compound  case  functional  remark  result
Ru(acac)2(CO)2 adsorbed on Ru(10-15) precovered with 5.9 O per nm²  1.69 nm² cell, acac: acetylacetonate  r2SCAN+rVV10//rev-vdW-DF2  the same calculation in rev-vdW-DF2 missed its lab check on clean surfaces; the layer rearranges into a higher form than its reference, and a lower one may exist; the search may have missed a lower arrangement of the layer  ΔE_ads (negative for stable adsorption) -2.60 eV
AlH(CH3)2 on Al/Ni-terminated NiAl(110) with 3.0 Me-amd nm⁻² preadsorbed  1.64 nm² cell, Me-amd: N,N'-dimethylacetamidinate  optB88-vdW//rev-vdW-DF2  the same calculation in rev-vdW-DF2 missed its lab check on clean surfaces  ΔE_ads (negative for stable adsorption) -0.90 eV
BH3 adsorbed on Rh(100)  -  r2SCAN+rVV10//rev-vdW-DF2  the same calculation in rev-vdW-DF2 missed its lab check  ΔE_ads (negative for stable adsorption) -3.27 eV
MoCl4(ads) on H-precovered Mo(321) with an H areal density of 10.8 × 10^14 cm⁻²  slab cell with a surface area of 1.11 nm²  r2SCAN+rVV10//rev-vdW-DF2  the same calculation in rev-vdW-DF2 missed its lab check on clean surfaces; an adsorbed state may be short-lived; it may split as it lands  ΔE_ads (negative for stable adsorption) -4.88 eV; adsorption energy difference from the bare surface (positive if weaker) 1.33 eV
N2O adsorbed on aminated monoclinic HfO2(001), with 3.8 bridging NH2 and 3.8 bridging OH per nm²  molecular adsorption, coverage 0.95 nm⁻²  r2SCAN+rVV10  not checked against measurements; the surface is metastable, as it has a lower form  binding energy to the surface (negative if bound) -0.39 eV
CH4* on Ni/Si-terminated NiSi(111) precovered with 5.2 CH3/nm²  slab cell with a surface area of 1.16 nm²  rev-vdW-DF2  this method missed its lab check on clean surfaces  ΔE_ads (negative for stable adsorption) -0.17 eV; adsorption energy difference from the bare surface (positive if weaker) -0.01 eV
CH3CH2CH2CH3 adsorbed on Al/Cu-terminated θ-CuAl2(101)  -  optB88-vdW//rev-vdW-DF2  the same calculation in rev-vdW-DF2 missed its lab check  ΔE_ads (negative for stable adsorption) -0.43 eV; formation energy relative to CH4(g) and H2(g) 1.53 eV
Co(CH2CHCH2)(CO)3 on Si-terminated CoSi2(111) with a preadsorbed CH3 density of 5.4 × 10¹⁴ cm⁻²  slab cell with a surface area of 1.49 nm²  rev-vdW-DF2  this method missed its lab check on clean surfaces; the surface itself rearranges  ΔE_ads (negative for stable adsorption) -1.70 eV